| Formula | Symmetry | System | Functional | Remark | E_form [eV per atom] |
|---|---|---|---|---|---|
| Hf2ZrSSe3Te2 | Cm | - | optB88-vdW | doubtful: it includes the strain energy of another functional's geometry | -1.34 |
| Ca2Pt2Cd | Immm | - | DFT-r2SCAN | - | -0.89 |
| SrCuAsF | P4/nmm | - | DFT-PBEsol | - | -1.78 |
| Hf3TiNi4Ga2Bi2 | C2 | - | SevenNet-l3i5 (machine-learned potential) | - | -0.44 |
| Pd6AgAl2 | Fmmm | - | MACE-MPA-0 (machine-learned potential) | - | -0.54 |
| Hf2ZrTaSe8 | Pm | - | r²SCAN+D3(BJ) | - | -1.38 |
| Mn2Fe3Co2 | C2/m | - | DFT-HSE06 | doubtful: it includes the strain energy of another functional's geometry | 0.00 |
| W4AlIn3O16 | P-1 | - | DFT-PBEsol | - | -2.00 |
| ZrAgZn2 | Fm-3m | - | PET-OMat-S (machine-learned potential) | - | -0.19 |
| InSnSb | P3m1 | - | DFT (LDA) | doubtful: it includes the strain energy of another functional's geometry | 0.02 |
| Ba4Au3 | P-1 | - | DFT-r2SCAN | - | -0.67 |
| In3Ga3P2Sb4 | C222 | - | DFT-PBEsol | - | -0.10 |
| ZrNiSi | P4/nmm | - | DFT-HSE06 | doubtful: it includes the strain energy of another functional's geometry | -0.93 |
| YSc3Ni4 | R-3m | - | GAM | doubtful: it includes the strain energy of another functional's geometry | -0.28 |
| Sc2HfZr3Zn6 | I4mm | - | r²SCAN+SOC | doubtful: it includes the strain energy of another functional's geometry | -0.33 |
| In2GaP2Sb | Cm | - | r²SCAN+SOC | doubtful: it includes the strain energy of another functional's geometry | -0.31 |
| BaAgAsTe3 | P21/m | - | PET-OMAD-S (machine-learned potential) | - | -0.57 |
| W2Mo3S10 | Cm | nanosheet, 1 layer | rVV10 | - | -0.86 |
| wolframite-type GaTaO4 | - | - | SCAN+rVV10 | doubtful: it includes the strain energy of another functional's geometry | -2.74 |
| ScAg8 | I4/mmm | - | DFT-HSE06 | doubtful: it includes the strain energy of another functional's geometry | -0.05 |
| ScNbO4 | Cmcm | - | DFT-HSE06 | - | -3.17 |
| Pb3Hg3SeS5 | Cm | - | DFT (LDA) | doubtful: it includes the strain energy of another functional's geometry | -0.45 |
| Mo2CoRh5 | Amm2 | - | DFT-HSE06 | doubtful: it includes the strain energy of another functional's geometry | -0.28 |
| Al2SeS2 | Cc | - | DFT-PBEsol | doubtful: it relaxed to a cell whose proportions differ from the given one's by over 8% | -0.96 |
| TiNbCN | P-6m2 | - | DFT-PBEsol | - | -1.07 |
| Ni2Al5 | C2/c | - | DFT-HSE06 | doubtful: it includes the strain energy of another functional's geometry | -0.47 |
| In2GaTe3 | I4/mmm | - | DFT (LDA) | doubtful: it includes the strain energy of another functional's geometry | -0.26 |
| Li9Si2Ge | Immm | - | MACE-MPA-0 (machine-learned potential) | - | -0.24 |
| Mg2YAu2 | I4/mmm | - | DFT-HSE06 | doubtful: it includes the strain energy of another functional's geometry | -0.64 |
| K2Ni4TeSe3 | Amm2 | - | DFT (LDA) | doubtful: it includes the strain energy of another functional's geometry | -0.51 |
| Ta3Te2 | I4/mmm | nanosheet, 1 layer | HSE06+D3(BJ) | doubtful: it includes the strain energy of another functional's geometry | -0.14 |
| ReWCr10 | P-1 | - | optB88-vdW | doubtful: it includes the strain energy of another functional's geometry | 0.05 |